Computed values

When trigonal GeBr2 (germanium(II) bromide) (No. 164) is calculated with r2SCAN, the D_calc is 4.18 g/cm^3, the formation energy with respect to competing phases is 38 meV/atom and the atomization energy per atom is 2.73 eV per atom.
When orthorhombic Be2VO3F3 (No. 24) is calculated with r2SCAN, the D_calc is 2.18 g/cm^3 and the atomization energy per atom is 5.62 eV per atom.
When monoclinic CsCo2TaSe6 (No. 8) (spin-paired calculation) is calculated with r2SCAN, the D_calc is 5.41 g/cm^3 and the atomization energy per atom is 4.06 eV per atom.
We ran r2SCAN on Y2Be3Si6O18 (P6/mcc) and found that its D_calc is 2.89 g/cm^3, its formation energy with respect to competing phases is 26 meV/atom and its atomization energy per atom is 6.58 eV per atom.
When enargite-type copper selenophosphate is calculated with r2SCAN, the D_calc is 5.47 g/cm^3, the formation energy with respect to competing phases is -24 meV/atom and the atomization energy per atom is 3.35 eV per atom.
When Bi2HgSe2Cl4 (C2/m) is calculated with PBEsol, the D_calc is 6.41 g/cm^3.
We ran r2SCAN on TiNiAs (Pnma) and found that its D_calc is 7.38 g/cm^3, its formation energy with respect to competing phases is -36 meV/atom, its atomization energy per atom is 4.89 eV per atom and its DOS(E_F) is 0.65 per eV per atom.
When rhombohedral AgBiS2 (silver bismuth sulphide) (No. 166) is calculated with r2SCAN, the D_calc is 7.11 g/cm^3 and the atomization energy per atom is 3.08 eV per atom. In the lab, AgBiS2 (matildite, P-3m1) shows a density of 6.9 g/cm³ (specific gravity of mineral).
When monoclinic Ag3AsI6 (No. 12) is calculated with r2SCAN+rVV10, the D_calc is 6.10 g/cm^3, the formation energy with respect to competing phases is 20 meV/atom and the atomization energy per atom is 2.35 eV per atom.
We ran r2SCAN on orthorhombic AuBiAs6P8 (No. 62) and found that its D_calc is 4.65 g/cm^3, its formation energy with respect to competing phases is 15 meV/atom and its atomization energy per atom is 3.15 eV per atom.
When triclinic VH2BO5 (No. 2) is calculated with r2SCAN, the D_calc is 2.30 g/cm^3, the formation energy with respect to competing phases is 28 meV/atom and the atomization energy per atom is 5.31 eV per atom.
We ran r2SCAN on monoclinic Lu3GaZr2F20 (No. 15) and found that its D_calc is 4.95 g/cm^3, its formation energy with respect to competing phases is 36 meV/atom and its atomization energy per atom is 5.72 eV per atom.
When hexagonal Zr5Sn3B (No. 193) is calculated with r2SCAN, the D_calc is 7.40 g/cm^3, the formation energy with respect to competing phases is -32 meV/atom, the atomization energy per atom is 5.68 eV per atom and the DOS(E_F) is 0.54 per eV per atom.
We ran r2SCAN on monoclinic TlPb5S6 (No. 12) and found that its D_calc is 7.51 g/cm^3, its formation energy with respect to competing phases is 22 meV/atom, its atomization energy per atom is 3.41 eV per atom and its DOS(E_F) is 0.30 per eV per atom.
We ran r2SCAN on tetragonal CuNi3O4 (No. 139) and found that its D_calc is 6.93 g/cm^3, its formation energy with respect to competing phases is 60 meV/atom, its atomization energy per atom is 4.66 eV per atom and its DOS(E_F) is 0.45 per eV per atom.
We ran r2SCAN+rVV10 on tetragonal TeBr2Cl2 (No. 121) and found that its D_calc is 3.63 g/cm^3, its formation energy with respect to competing phases is 7 meV/atom and its atomization energy per atom is 2.21 eV per atom.
We ran PBEsol on rhombohedral Li2YCu2As2 (No. 166) and found that its D_calc is 5.87 g/cm^3 and its DOS(E_F) is 0.17 per eV per atom.
When hexagonal Li5B2H2 (No. 187) is calculated with r2SCAN, the D_calc is 0.92 g/cm^3, the formation energy with respect to competing phases is 88 meV/atom, the atomization energy per atom is 3.00 eV per atom and the DOS(E_F) is 0.16 per eV per atom.
When trigonal LiSbPoO6 (No. 149) is calculated with vdW-DF-cx, the D_calc is 6.12 g/cm^3 and the formation energy with respect to competing phases is 201 meV/atom.
When cubic scandium(III) fluoride is calculated with r2SCAN+D4, the D_calc is 2.60 g/cm^3 and the formation energy with respect to competing phases is -4225 meV/atom. In the lab, it shows a density of 2.5 g/cm³.
We ran r2SCAN on rhombohedral Ag5Ge (No. 155) and found that its D_calc is 9.79 g/cm^3, its formation energy with respect to competing phases is 90 meV/atom, its atomization energy per atom is 2.95 eV per atom and its DOS(E_F) is 0.30 per eV per atom.
We ran r2SCAN on Mg2CuCd2P3 (Imm2) and found that its D_calc is 4.37 g/cm^3 and its atomization energy per atom is 2.81 eV per atom.
We ran PBEsol on NdRe6Si2 (I4/mmm) and found that its D_calc is 15.11 g/cm^3 and its DOS(E_F) is 0.52 per eV per atom.
We ran r2SCAN on cubic Li2ZnAl (No. 225) and found that its D_calc is 3.02 g/cm^3, its formation energy with respect to competing phases is 136 meV/atom, its atomization energy per atom is 2.15 eV per atom and its DOS(E_F) is 0.26 per eV per atom.
When tetragonal ZrMoGe (No. 139) is calculated with r2SCAN, the D_calc is 8.11 g/cm^3, the formation energy with respect to competing phases is 36 meV/atom, the atomization energy per atom is 5.68 eV per atom and the DOS(E_F) is 0.55 per eV per atom.
We ran r2SCAN on trigonal Li5S2Cl (No. 156) and found that its D_calc is 1.64 g/cm^3, its formation energy with respect to competing phases is 31 meV/atom and its atomization energy per atom is 3.51 eV per atom.
We ran r2SCAN+rVV10 on orthorhombic SnBr2 (tin dibromide) (No. 52) and found that its D_calc is 4.62 g/cm^3, its formation energy with respect to competing phases is 86 meV/atom and its atomization energy per atom is 2.89 eV per atom. When SnBr2 (Pnma) is measured, the density is 4.92 g/cm³ and the cohesive energy is 2.79 eV per atom (298 K).
We ran PBEsol on monoclinic Cs2Na3(CN2)2(N3) (No. 8) and found that its D_calc is 3.37 g/cm^3.
When orthorhombic CaPbCu2Te3 (No. 62) is calculated with r2SCAN+rVV10, the D_calc is 6.46 g/cm^3, the formation energy with respect to competing phases is 104 meV/atom and the atomization energy per atom is 3.63 eV per atom.
When TiReSi4 (Cmmm) is calculated with r2SCAN, the D_calc is 7.22 g/cm^3, the formation energy with respect to competing phases is 57 meV/atom, the atomization energy per atom is 5.56 eV per atom and the DOS(E_F) is 0.31 per eV per atom.
When tetragonal SrTaO3 (No. 140) is calculated with r2SCAN, the D_calc is 8.05 g/cm^3, the formation energy with respect to competing phases is 73 meV/atom, the atomization energy per atom is 6.78 eV per atom and the DOS(E_F) is 0.22 per eV per atom.
When Li7TiSi (P3m1) is calculated with r2SCAN, the D_calc is 1.33 g/cm^3, the formation energy with respect to competing phases is 160 meV/atom, the atomization energy per atom is 2.30 eV per atom and the DOS(E_F) is 0.24 per eV per atom.